Formula & Symmetry & System & Method & Remark & Result \\
\hline
m-zirconia & - & complex formed by a substitutional N impurity at the O site and F in an interstitial position (N_O–F_i) & PBE0 & N_O–F_i(0) can rearrange into a lower defect; N_O–F_i can rearrange into a lower defect; F_i can rearrange into a lower defect & binding energy (N_O• + F_i′ → (N_O–F_i)×, positive means attraction) 1.33 eV \\
monoclinic HfO2 & P21/c & S on O's site next to interstitial Cu & HSE06 & S_O–Cu_i(+6) may not be converged; a level of S_O–Cu_i may be missing & binding energy (S_O•••• + Cu_i•• → (S_O–Cu_i)••••••, positive means attraction) -1.39 eV \\
4H-silicon carbide & - & complex formed by C on the Si site and F in an interstitial position (C_Si–F_i) & HSE06 & the host may rearrange around C_Si–F_i(+1); C_Si–F_i can rearrange into a lower defect & binding energy (p-type limit, EF = Ev, positive means attraction) 1.20 eV; binding energy (EF = Ev + Eg/2, positive means attraction) -0.06 eV \\
monoclinic gallium oxide & - & complex formed by a substitutional F impurity at the O site and an O self-interstitial (F_O–O_i) & HSE06 & F_O–O_i(-1) has rearranged away from the named sites & binding energy (F_O• + O_i′′ → (F_O–O_i)′, positive means attraction) 2.85 eV \\